DFT results

A Cr atom occupying a Ti lattice site (CrTi) in anatase titania (charge -1, spin 3/2, about D2d symmetry, nucleus: Ti with 6 O at 1.90 to 2.01 Å, 3.01 Å from the atom with the most spin, mean of 4 alike) was studied in DD-PBE0 on HSE06 geometries (remark: not checked against measurements), where its ⁴⁷Ti quadrupolar coupling constant equals -6.52 MHz. Within DFT-HSE06, a complex of a C-on-Si antisite defect and a Ti atom occupying a Si lattice site (CSi–TiSi) in 4H-carborundum (4H polytype, charge -1, spin 1/2, on the quasi-cubic site of Si and the quasi-cubic site of Si, about C1 symmetry, nucleus: Ti with 4 C at 2.05 to 2.10 Å, part of the defect and with the most spin) (remark: not checked against measurements) is found to have a ⁴⁷Ti quadrupolar coupling constant of 28.5 MHz and a η_EFG of 0.53. A complex of a Ga atom occupying an Al lattice site and a Ti atom occupying an Al lattice site (GaAl–TiAl) in w-aluminium nitride (charge 0, spin 1/2, about C1 symmetry, nucleus: Ti with 4 N at 1.96 to 2.05 Å, part of the defect and with the most spin) was studied in DFT-HSE06 (remark: not checked against measurements), where its ⁴⁷Ti quadrupolar coupling constant equals -35.9 MHz and its η_EFG equals 0.82. Ti on Zr's site next to a vacancy of O in monoclinic ZrO2 (P21/c) (charge -1, spin 1/2, on the O site with 3 Zr at a mean 2.09 Å, about C1 symmetry, nucleus: Ti with 6 O at 2.04 to 2.40 Å, part of the defect and with the most spin) was studied in DD-PBE0 on HSE06 geometries (remark: not checked against measurements), where its ⁴⁷Ti quadrupolar coupling constant equals -28.7 MHz. Ti on Mg's site next to a vacancy of Mg in MgO (Fm-3m) (charge -2, spin 1, about C2v symmetry, nucleus: Ti with 6 O at 2.09 to 2.21 Å, part of the defect and with the most spin) was studied in DFT-HSE06 (remark: not checked against measurements), where its ⁴⁷Ti quadrupolar coupling constant equals -36.1 MHz and its η_EFG equals 0.47. A complex of a F atom occupying an O lattice site and a Ti atom occupying a Ga lattice site (FO–TiGa) in beta-gallia (C2/m) (charge +1, spin 1/2, on the O site with 3 Ga at a mean 1.91 Å and the Ga site with 6 O at a mean 2.00 Å, about C1 symmetry, nucleus: Ti with 5 O at 1.95 to 2.14 Å and 1 F at 2.14 Å, part of the defect and with the most spin) was studied in r²SCAN on HSE06 geometries (remark: not checked against measurements), where its ⁴⁷Ti quadrupolar coupling constant equals -30.0 MHz. Within r²SCAN on HSE06 geometries, a Co atom occupying a Ti lattice site (CoTi) in tetragonal strontium titanium oxide (charge +1, spin 1, about C1 symmetry, nucleus: Ti with 6 O at 1.84 to 2.11 Å, 3.96 Å from the atom with the most spin) (remark: not checked against measurements; a lower, rearranged state exists; some of the distortion may be the host's own) is found to have a ⁴⁷Ti quadrupolar coupling constant of 14.8 MHz. A complex of a Ti atom occupying a Hf lattice site and a Zr atom occupying a Hf lattice site (TiHf–ZrHf) in hafnium dioxide (Pca2₁) (charge -2, spin 1, about C1 symmetry, nucleus: Ti with 7 O at 2.15 to 2.40 Å, part of the defect and with the most spin) was studied in DFT-HSE06 (remark: not checked against measurements; the electron may be partly the host's own), where its ⁴⁷Ti quadrupolar coupling constant equals -25.6 MHz and its η_EFG equals 0.62. A complex of a B atom occupying a Si lattice site and a Ti atom occupying a Hf lattice site (BSi–TiHf) in hafnium orthosilicate (I4₁/amd) (charge 0, spin 1/2, about Cs symmetry, nucleus: Ti with 8 O at 1.98 to 2.28 Å, part of the defect, 2.03 Å from the atom with the most spin) was studied in DD-PBE0 on HSE06 geometries (remark: not checked against measurements; a lower, rearranged state exists), where its ⁴⁷Ti quadrupolar coupling constant equals 32.3 MHz.